Calculated properties

P63/mmc BaNiO3(10-10) on R-3 MgPdF6(0001) / r2SCAN+rVV10 / work of separation 1.13 J/m^2 / shortest nearest-neighbor distance across the interface 2.09 Å / interface dipole -4.42 eV
NdHg(110) (Pm-3m)/titanium monosilicide (001) (Pnma) / r2SCAN+rVV10 / work of separation 2.14 J/m^2 / shortest nearest-neighbor distance across the interface 2.73 Å / ΔΦ (NdHg relative to TiSi) -0.544 eV
P-6m2 MoP(10-11) on Fm-3m Co(111) / r2SCAN+rVV10 / work of separation 4.15 J/m^2 / shortest nearest-neighbor distance across the interface 2.32 Å / ΔΦ (MoP relative to Co) -0.908 eV
cadmium selenide (110) (F-43m)/copper gallium oxide (01-12) (R-3m) / r2SCAN+rVV10 / work of separation 0.770 J/m^2 / shortest nearest-neighbor distance across the interface 2.44 Å / interface dipole 0.282 eV
I4/mmm K2HgO2(001) on F-43m GaAs(110) / r2SCAN+rVV10 / work of separation 0.185 J/m^2 / shortest nearest-neighbor distance across the interface 3.35 Å / interface dipole -0.803 eV
hafnium ditelluride (0001) (P-3m1)/indium antimonide (110) (F-43m) / r2SCAN+rVV10 (remark: this method failed a lab check: work of separation) / work of separation 0.219 J/m^2
titanium(10-10) (P63/mmc)/dimolybdenum nitride (001) (I41/amd) / r2SCAN+rVV10 / work of separation 4.87 J/m^2 / shortest nearest-neighbor distance across the interface 2.00 Å / ΔΦ (Ti relative to Mo2N) 0.145 eV
potassium fluoride (100) (Fm-3m)/cadmium diphosphide (100) (Pna21) / r2SCAN+rVV10 / work of separation 0.423 J/m^2 / shortest nearest-neighbor distance across the interface 2.38 Å / interface dipole -1.64 eV